First-principles data

hydrogen interstitial near the heterointerface of an amorphous Al<sub>2</sub>O<sub>3</sub> film on amorphous SiO<sub>2</sub>, 3.6 Å deep in the amorphous SiO<sub>2</sub> measured from interface #1, number of bonds: 1 to O for charge +1 e, 1 to Si for charge -1 e / r²SCAN (remark: one site in one model; its depth differs with its charge; the same calculation in HSE06 missed its lab check) / Fermi level above the amorphous Al<sub>2</sub>O<sub>3</sub> VBM at which charge states +1 and -1 have equal formation energy 2.97 eV
substitutional N on the O site near the interface of Al<sub>2</sub>O<sub>3</sub> on Al<sub>0.25</sub>Ga<sub>0.75</sub>N(0001), 0.7 Å inside the amorphous Al<sub>2</sub>O<sub>3</sub> from interface 1, where it meets the Ga face (0001) of Al<sub>0.25</sub>Ga<sub>0.75</sub>N, site with bonds to 2 Al and 1 Ga / HSE (remark: one site in one model; this method missed its lab check) / Fermi level above the amorphous Al<sub>2</sub>O<sub>3</sub> VBM at which charge states 0 and -1 have equal formation energy 2.73 eV / (0/-1) charge transition level below the CBM of amorphous Al<sub>2</sub>O<sub>3</sub> 2.71 eV